According to r2SCAN, a neutral Ga-on-Al antisite (site 1 of 3) in In2Ga2Al3N7 in Cm (28-atom cell, from the pure elements) has a formation energy of 2.00 eV.
At the LDA level, a nanosheet of Ge₂Te₃ in No. 162 (layer count 1) shows a computed energy band gap of 0.00 eV.
At the BEEF-vdW level, the (010) surface plane of CaYIr₂Ga in No. 44 (8.6 Å thick layer) (remark: doubtful: it includes the strain energy of another functional's geometry) shows a surface formation energy of 1.37 J/m2.
According to r2SCAN+rVV10, Mn substituting for Mg (10-fold site) in Mg4AuSn in R-3m (1 in 16) has a mean density of states in a window of roughly ±0.4 eV centred on E_F of 0.371 states/eV per atom, a degree of spin polarisation around E_F of -6.44 % and a maximum site-projected spin moment of 4.398 μB.
According to HSE06, a thin film exposing the (110) face of LaAgCu (thickness ≈ 8 Å, indices referred to the ordered cell, Y substituted for the outermost La) has a mean density of states in a window of roughly ±0.2 eV centred on E_F of 0.519 states/eV per atom.
According to HSE06, Ge substituting for Pt (site 1 of 2) in Pt3Al in I4/mcm (1 in 24) has a substitution energy of -0.28 eV.
According to HSE06, the (110) surface plane of PbZrO₃ in No. 14 (8.7 Å thick layer) has an avg. NN distance r_NN of 2.075 Å, a film thickness measured between the outermost atomic centers of 8.024 Å and a shortest nearest-neighbor distance of 1.907 Å.
At the MS-B86bl level, Ti9InAl2 in P4/mmm shows a mean density of states in a window of roughly ±0.4 eV centred on E_F of 1.167 states/eV per atom.
At the HSE06 level, a Mo-on-Ti substitution (Mo_Ti) in TiCu₂Al₄ in No. 160 (site fraction 1/4) shows a mean density of states in a window of roughly ±0.4 eV centred on E_F of 0.345 states/eV per atom.
According to LDA, HfZrSSe3 in P-3m1 has a computed max. energy gap near E_F of 0.222 eV and a computed electronic gap between occupied and empty levels of 0.222 eV.
According to r2SCAN+SOC, an As-on-Au substitution (As_Au) in delta-AuSn in No. 194 (site fraction 1/16) has a mean density of states in a window of roughly ±0.4 eV centred on E_F of 0.366 states/eV per atom.
At the r2SCAN level, a Re-on-Zn substitution (Re_Zn) in wurtzite ZnSe (site fraction 1/24) shows a cell parameter a of 4.006 Å, a c-axis lattice parameter of 6.561 Å, a mean distance between the dopant and its 4 nearest neighbours of 2.439 Å and a relative change in volume per atom of 0.211 %.
According to HSE06, a Ru-on-Mg substitution (Ru_Mg) in MgO₂ in No. 205 (site fraction 1/8) (remark: doubtful: it includes the strain energy of another functional's geometry) has a substitution energy of 4.21 eV.
According to HISS, neutral antisite La on the Fe sublattice (La_Fe) (site 2 of 2) in CaLa₃Fe₄O₁₂ in No. 6 (supercell size: 40 atoms) has a total magnetic moment per cell of 31 μB and a maximum site-projected spin moment of 4.162 μB.
According to AM05, CaRuO₄ in No. 80 has a maximum site-projected spin moment of 0.928 μB.
At the BEEF-vdW level, Ni₃AlTe₄ in No. 121 shows a V/N of 25.6 A^3/atom.
At the PBEsol level, the (100) surface plane of RuCoNiAl in No. 119 (7.2 Å thick layer) shows a computed energy band gap of 0.00 eV.
According to r2SCAN+D3(BJ), a Se-on-O substitution (Se_O) (site 1 of 3) in thortveitite-type Ca₂As₂O₇ (site fraction 1/21) (remark: doubtful: the cell's symmetry or starting geometry may have kept it from a lower structure) has a substitution energy of 3.87 eV.
According to r2SCAN, the (0001) surface plane of VSn₂ in No. 181 (9.7 Å thick layer) has a net magnetic moment μ of 0.80 Bohr magnetons per atom.
According to r2SCAN, neutral antisite Nb on the Zr sublattice (Nb_Zr) in ZrTiNbN₃ in No. 15 (36 atoms per supercell, pure elements as reference) has a formation energy of 1.43 eV.
According to PBEsol, the (11-20) surface of Ti3VC2Sb2 in P3m1 (8.0 Å film) has a work function of 4.10 eV.
According to evGW0@r2SCAN, a neutral S-site vacancy (V_S) (next to 2 Au) in LaAuS₂ in No. 7 (supercell size: 32 atoms) has a computed max. energy gap near E_F of 3.085 eV and a computed electronic gap between occupied and empty levels of 3.085 eV.
At the r2SCAN+SOC level, Mo₂Al₂B₇C in No. 42 (dopants far apart) (remark: doubtful: it includes the strain energy of another functional's geometry) shows a pair binding energy (negative = bound) of -0.135 eV.
At the LDA level, the (100) surface plane of ordered In₀.₅Al₀.₅S in No. 140 (11.7 Å thick layer) shows a work function of 5.17 eV.